film of YFeO3 (110) (Pnma) on TeO3 (01-12) (R-3c)
functional: r2SCAN+rVV10
work of separation (WoS): 2.45 J m⁻²
closest atomic contact across the interface: 1.87 Å
interfacial dipole energy: -2.69 eV

R-3m SmSI(0001) on Pnnm RuP2(010)
functional: r2SCAN+rVV10
work of separation (WoS): 0.23 J m⁻²
closest atomic contact across the interface: 3.50 Å
interfacial dipole energy: -0.23 eV

Pd2Si (10−11) covered by Bi (0001)
functional: r2SCAN+rVV10
interfacial cleavage energy: 1.10 J m⁻²
wetting angle θ: 0 °
interfacial distance: 1.89 Å

film of WC (10-10) (P-6m2) on AuSn (10-10) (P63/mmc)
functional: r2SCAN+rVV10
work of separation (WoS): 1.63 J m⁻²
closest atomic contact across the interface: 2.18 Å
work function difference (WC minus AuSn): 1.14 eV